We ran r2SCAN on triclinic lanthanum yttrium molybdenum oxide (LaY5Mo2O12) in P1 (remark: doubtful) and found that its electron effective mass is 1.72 electron masses.
We ran WC on tetragonal strontium zirconium titanium nitride (Sr2ZrTiN4) in P4mm (remark: doubtful) and found that its electron effective mass is 0.29 electron masses.